First-principles data

rhombohedral FeCoC2O6 (space group R-3)
functional: SevenNet-l3i5 (machine-learned potential)
lowest q = 0 optical phonon frequency ν_opt (minus sign if imaginary): 138.7 cm^-1

orthorhombic CoAu2Ag (space group Pmm2)
functional: EAM (force field)
lowest q = 0 optical phonon frequency ν_opt (minus sign if imaginary): 65.90 cm^-1

cubic perovskite SrTiO3, applied [110]–[001] shear of +0.75%
functional: CHGNet 0.3.0 (machine-learned potential)
lowest q = 0 optical phonon frequency ν_opt (minus sign if imaginary): -69.68 cm^-1

orthorhombic TiTaWAl9 (space group Fmm2)
functional: PET-OMat-S (machine-learned potential)
lowest q = 0 optical phonon frequency ν_opt (minus sign if imaginary): 88.59 cm^-1

rhombohedral Al2NP (space group R3m), +1% axial strain in the [1-100] direction
functional: DFT (PBEsol)
lowest q = 0 optical phonon frequency ν_opt (minus sign if imaginary): 147.3 cm^-1

orthorhombic ordered Cd0.2Hg0.8Te (space group Imm2)
functional: DFT (PBEsol)
lowest q = 0 optical phonon frequency ν_opt (minus sign if imaginary): 20.11 cm^-1

rhombohedral ordered In0.5Ga1.5O3 (space group R3), -1.2% axial strain in the [0001] direction
functional: DFT (PBE)
lowest q = 0 optical phonon frequency ν_opt (minus sign if imaginary): 134.0 cm^-1

marcasite-type RuSb2 (space group Pnnm), -1.5% biaxial strain in the (100) plane
functional: DFT (PBE)
lowest q = 0 optical phonon frequency ν_opt (minus sign if imaginary): 81.30 cm^-1

rhombohedral ordered Mg0.5Hg0.5Se (space group R3m), (0001)-plane biaxial strain: +1.6%
functional: DFT (PBE)
lowest q = 0 optical phonon frequency ν_opt (minus sign if imaginary): 33.59 cm^-1

monoclinic ordered Mg0.8Zn0.2O (space group C2/m)
functional: DFT (PBE)
lowest q = 0 optical phonon frequency ν_opt (minus sign if imaginary): 138.1 cm^-1
average ε∞: 3.518
n_avg (long-wavelength limit, mean over directions): 1.876

orthorhombic Nb3Hf2C2N3 (space group Imm2)
functional: MACE-MPA-0 (machine-learned potential)
lowest q = 0 optical phonon frequency ν_opt (minus sign if imaginary): 51.93 cm^-1

cubic LaAlO3 (space group Pm-3m), (111)-plane biaxial strain: -2%
functional: DFT (PBEsol)
lowest q = 0 optical phonon frequency ν_opt (minus sign if imaginary): 150.0 cm^-1